DFT results

compound  symmetry  case  theory  remark  result
rhombohedral Sr3BaCs4Sb3AsO12  R3  temperature: 300  DFT (r2SCAN)  -  κph ∥ c (300 K, BTE, r2SCAN) 0.36 W m⁻¹ K⁻¹
MgSiF6  R-3  -  DD-r2SCANH  -  computed VBM–CBM gap 14.98 eV
tetragonal intermetallic Na4Bi3  I4/mmm  -  r2SCAN, for the best-conducting or the mean polarisation  -  lowest plasmon energy ħω_p (highest-conductivity or averaged polarization) 4.10 eV
rhombohedral calcium tantalum niobium nitride Ca4Ta3NbN8  R-3m  -  anisotropic Eliashberg theory in r2SCAN  -  Tc (anisotropic Eliashberg, r2SCAN) 18.0 K
tetragonal calcium nickel copper phosphide CaNiCuP2  P4/nmm  -  DFT (r2SCAN)  -  r2SCAN logarithmically averaged phonon energy ħω_log 18.6 meV; λep⟨(ħω)²⟩ with the r²SCAN functional 158 meV²
orthorhombic cesium copper molybdenum oxide Cs2Cu2Mo3O12  P212121  -  r2SCAN+U  the magnetic order is undecided  net spin moment 0.00 Bohr magnetons per atom
trigonal aluminum zirconium nitride Al2Zr5N8  P-3m1  -  r2SCAN, from the optical spectrum  -  free-carrier plasma frequency ωp 2.79 eV
hexagonal molybdenum beryllium carbide MoBe2C2  P63/mmc  temperature: 300  DFT (r2SCAN)  without scattering by electrons  highest principal lattice thermal conductivity (LTC) at 300 K from an r2SCAN phonon BTE calculation 77.41 W m⁻¹ K⁻¹; isotopically pure average lattice thermal conductivity at 300 K (r2SCAN, BTE) 76.63 W m⁻¹ K⁻¹; aa component of the lattice thermal conductivity tensor at 300 K (BTE with r2SCAN force constants) 77.41 W m⁻¹ K⁻¹; lattice thermal conductivity along the b axis at 300 K (BTE, r2SCAN) 77.41 W m⁻¹ K⁻¹; κph ∥ c (300 K, BTE, r2SCAN) 42.47 W m⁻¹ K⁻¹